Simulation summary

When tetragonal Al₃BN₂P₂ (space group P4̄m2) is calculated with GGA-PBEsol, the lowest q = 0 optical phonon frequency ν_opt (minus sign if imaginary) is 155.2 1/cm, the direction-averaged lattice contribution to the thermal conductivity at room temperature is 87.99 W/m·K, the lattice thermal conductivity perpendicular to the c axis at room temperature is 101.6 W/m·K, the κ_L along the c axis at room temperature is 60.79 W/m·K and the directionally averaged lattice thermal conductivity at room temperature without isotope scattering is 88.84 W/m·K. We ran r²SCAN on AuVO3 (space group Cm) (remark: without LO-TO splitting) and found that its top zone-centre optical mode is 956 1/cm.